DFT results

Calculations on orthorhombic Ru3VZr2Si3 (Amm2, #38) (uniaxial strain ∥ [100]: -4.5%) with PBEsol (remark: doubtful) yield a highest spin magnetic moment among all atomic sites of 0.304 Bohr magnetons. With optB86b-vdW, we obtain for monoclinic CrAgO2 (C2/m, #12) a highest spin magnetic moment among all atomic sites of 2.730 Bohr magnetons. Calculations on tetragonal WMn6Sr4O16 (I-4m2, #119) with r2SCAN yield a highest spin magnetic moment among all atomic sites of 3.750 Bohr magnetons. With PBE, we obtain for monoclinic MnAgAsS3 (Cc, #9) (remark: not the ground state) a highest spin magnetic moment among all atomic sites of 4.211 Bohr magnetons. With PBE, we obtain for tetragonal Al4Fe4V4Lu (I4/mmm, #139) a highest spin magnetic moment among all atomic sites of 1.480 Bohr magnetons. With r2SCANh, we obtain for monoclinic SnNiLa2O6 (P2_1/c, #14) (ε_biax = +1.5% in the (001) plane) a highest spin magnetic moment among all atomic sites of 1.708 Bohr magnetons. Calculations on rhombohedral NiInSr3O6 (R-3c, #167) with r2SCAN yield a highest spin magnetic moment among all atomic sites of 1.020 Bohr magnetons. Calculations on Ba3CoTa2O9 (C2/m) with r2SCAN yield a highest spin magnetic moment among all atomic sites of 2.700 Bohr magnetons. Calculations on monoclinic V9Na2O19 (C2/m, #12) with r2SCAN yield a highest spin magnetic moment among all atomic sites of 1.330 Bohr magnetons. Calculations on hexagonal Al3CoHf2 (P6_3/mmc, #194) with PBE yield a highest spin magnetic moment among all atomic sites of 0.650 Bohr magnetons. With r2SCAN, we obtain for orthorhombic CrMg2PO6 (Cmcm, #63) a highest spin magnetic moment among all atomic sites of 2.850 Bohr magnetons. Calculations on tetragonal Cr8Fe3MgO16 (P-4m2, #115) with r2SCAN yield a highest spin magnetic moment among all atomic sites of 3.590 Bohr magnetons.